DFT results

trigonal V$_{2}$N (P$\bar{3}$1m), interstitial H diffusion, tunneling neglected, fastest direction, which lies in the (001) plane, at 1 bar H$_{2}$, assuming a dilute solution and no compound formation / RPBE + harmonic transition-state theory on rescaled r²SCAN geometries and vibrations (remark: not checked against measurements; reaching this path from the most stable site may cost more) / log₁₀[Φ/(atoms m⁻¹ s⁻¹)] at 100 °C: 8.3 / log₁₀[Φ/(atoms m⁻¹ s⁻¹)] at 400 °C: 13.0 / log₁₀[Φ/(atoms m⁻¹ s⁻¹)] at 800 °C: 15.1
gas-phase dissociative ionization e⁻ + PH2Ph → PH2⁺ + Ph + 2 e⁻ / CCSD(T)//ωB97X-D3(BJ) (remark: not checked against measurements) / reaction threshold energy from thermochemistry at 0 K: 13.29 eV
pristine Cu(111), C atom (in C2H6N; bonded to 3 H and N; one of 2 alike) of the adsorbed product of the step SiMe3* → SiMe2* + Me* (earlier: SiMe3(NMe2) dissociates at its bond to NMe2), surface coverage 1.14 nm⁻² / PBEsol ΔSCF on r²SCAN+rVV10 geometries (remark: its lab check passed, but had no case like this; the product may have lower forms) / Fermi-referenced C 1s XPS binding energy calibrated to a single measured peak: 285.03 eV
acetylacetone (enol) adsorbed on amorphous SiO2 with 4.1 Si-CH3 per nm², coverage 0.69 × 10¹⁴ cm⁻², molecular state / ωB97M-V//r²SCAN+rVV10 (remark: not checked against measurements; one small patch, and a learned potential made the glass; at best metastable, as a reacted form is lower in r2SCAN+rVV10) / adsorption energy (negative if bound): -0.79 eV
amorphous HfO$_{2}$ surface bearing 6.7 OH groups per nm², reaction [C6H13S]* + Hf(NMe2)4 → NMe2* + [C6H13S]Hf(NMe2)3 (Hf(NMe2)4 = tetrakis(dimethylamido)hafnium) at a full inhibitor layer of hexanethiol (bound by HexSH + OH* → C6H13S* + H2O; 4.2 per nm²), A = 1.19 nm², P = 10 Pa / transition-state theory on rev-vdW-DF2//r²SCAN+rVV10 (remark: not checked against measurements; from a constrained structure, not a true saddle; in the adsorbed product the ligand only bridges to the surface; one patch of a glass that a learned potential made; the constraint may raise the top; the products lie above the transition state; the separated products may be too high; with estimated vibrations) / log10 of the site-normalised net rate (s⁻¹) at 150 °C, parallel reactions not considered: -28.9 / log10 of the site-normalised net rate (s⁻¹) at 250 °C, parallel reactions not considered: -24.9 / log10 of the site-normalised net rate (s⁻¹) at 350 °C, parallel reactions not considered: -22.2
hexagonal IrLi (P$\bar{6}$m2), J ∥ [11$\bar{2}$0] on (0001), single crystal, Fuchs-Sondheimer-type diffuse surfaces with p = 0 / r²SCAN + a Boltzmann size-effect model (remark: not checked against measurements; its bulk resistivity comes from a calculation that missed its lab check) / resistivity of a 5 nm wide square wire at 295 K: 11.5 μΩ cm / resistivity of a 10 nm wide square wire at 295 K: 9.19 μΩ cm / resistivity of a 20 nm wide square wire at 295 K: 7.81 μΩ cm
reaction of MoF$_{5}$ with SiH$_{4}$ to form Mo(SiH$_{3}$)F$_{4}$ and HF in the gas phase / CCSD(T)//ωB97X-D3(BJ) (remark: not checked against measurements; its basis overbinds saddles with such heavy atoms, so the barrier is probably too low) / Δ‡H at 298 K (doublet PES, referenced to separated reactants): 134.3 kJ/mol
polar orthorhombic (space group No. 29) ZrO$_{2}$ co-substituted with La (3.12% of cation sites) and Ga (3.12% of cation sites) plus compensating O-site vacancies (1.56% of O sites), stress-free, single Zr$_{30}$LaGaO$_{63}$ special quasirandom structure, collective polarization reversal through the Pbcm intermediate with oxygen crossing the cation planes / r²SCAN+rVV10 / average anion displacement during polarization switching, measured against the cations: 0.703 angstrom / effective charge of an anion over its travel: -2.02 e
amorphous InGaZnO$_{4}$ generated with a cooling rate of 3 K/ps, Zn atom (bonded to 4 O at 1.95 to 2.00 Å), melt-quench model no. 4, without defects / r²SCAN (remark: such values missed their lab check; a learned potential made the glass) / QCC C_Q for Zn-67: 10.2 MHz / electric-field-gradient (EFG) asymmetry η: 0.52
N on O's site in amorphous In-Ga oxide (In:Ga = 1:5), at an O site originally bonded to Ga at 1.80 Å, Ga at 1.85 Å, Ga at 1.95 Å / HSE06 (relaxed in HSE06) (remark: a learned potential made the glass; not checked against measurements, and a related check on crystals missed; one site in one model) / (+1/0) level's depth below the conduction band minimum: 1.95 eV / (0/-1) level's depth below the conduction band minimum: 0.89 eV / (+1/-1) level relative to the valence band maximum: 1.79 eV / (+1/0) level relative to the valence band maximum: 1.26 eV / (0/-1) level relative to the valence band maximum: 2.33 eV
tetragonal Ga$_{3}$Nb$_{5}$ (I4/mcm), after r2SCAN structural relaxation / r²SCAN / Fermi velocity averaged over the Fermi surface: 3.47 ×10⁵ m/s
cubic IrSc$_{2}$ (Fd$\bar{3}$m), after r2SCAN structural relaxation / LAK / Fermi velocity averaged over the Fermi surface: 1.33 ×10⁵ m/s